Computed values

When Co(CO)3(NO)* → Co(CO)3* + NO* on H-precovered (4.4 nm⁻²) Al/Co-terminated CoAl(110) (A = 0.91 nm²) is calculated with rev-vdW-DF2 (remark: the program warned about an electronic state), the Co-N bond length in the transition state (breaking bond) is 2.88 Å, the abs(ν_imag) at the TS, rigid slab is 161 1/cm, the q_ads(TS), net Bader charge is -2.05 e and the zero-point vibrational energy correction to the forward reaction barrier is -0.05 eV.